Calculated properties

formula, symmetry, system, theory, remark, electronic DOS in a window of about ±0.4 eV centered on the Fermi energy [states/eV per atom]
LaRu3B2, P6/mmm, -, DFT (PBEsol), -, 0.731
Hf₄TaNb₃Re₄, P2/m, -, TPSS, -, 0.531
Li₃TlTe₃, Pm-3m, "neutral missing tellurium atom (VTe), 28-atom cell", DFT (PBEsol), doubtful, 0.203
TaZrN, P31m, -, DFT (PBE), -, 0.455
ordered MoS₀.₇₅Te₁.₂₅, -, "arsenic on the tellurium site (AsTe) (site 2 of 5) in a sheet, 10% As", r2SCAN meta-GGA, -, 0.339
CdZnO2, R-3m, "Cl substituting for O, 25% Cl", r2SCAN meta-GGA, -, 0.075
Ge₁₁Si₄C, Pm, "neutral missing germanium atom (VGe) (site 7 of 11), 32-atom cell", rev-vdW-DF2, -, 0.081
MoNbS₄, P-6m2, "neutral missing sulfur atom (VS) (next to 3 Nb), 24-atom cell", GFN1-xTB (tight binding), -, 0.437